HSE06 gives a substitutional Fe impurity at the Ni site in cubic Ni2As (Fm-3m, No. 225) (on 1 of 16 sublattice sites) (remark: doubtful: it includes the strain energy of another functional's geometry) a substitution energy of -0.43 eV. r2SCAN predicts that a substitutional Si impurity at the S site in 1T-titanium(IV) sulfide (on 1 of 18 sublattice sites) (remark: doubtful: it includes the strain energy of another functional's geometry) has a substitution energy of 3.77 eV. PBEsol gives the (110) surface of Nb5In (P4/mmm) (9.6 Å film) a specific surface energy of 2.11 J/m². PET-OMat-S (machine-learned potential) gives the (10-10) surface of Sc6ZnTe2 (P-62m) (20.0 Å film) a specific surface energy of 0.76 J/m². r2SCAN predicts that monoclinic BaCu2Si (C2/m, No. 12) has a V/N of 21.2 Å3/atom. HSE06 gives Mg6Zn2SeS5Te2 (Fmm2) a theoretical energy gap of 2.27 eV. HSE06 gives a substitutional Sr impurity at the K site in cubic RbKHgTe (F-43m, No. 216) (on 1 of 8 sublattice sites) a theoretical widest gap in the density of states around E_F of 2.023 eV and a largest single-site spin moment (m_max) of 0.075 μB. r2SCAN predicts that a neutral O vacancy (site 1 of 4) in tetragonal Cs2V5O13 (I4mm, No. 107) (40 atoms/cell) has an average outward breathing displacement of the defect's nearest neighbours of 0.380 Å and a displacement d_max of the most displaced host atom of 0.380 Å.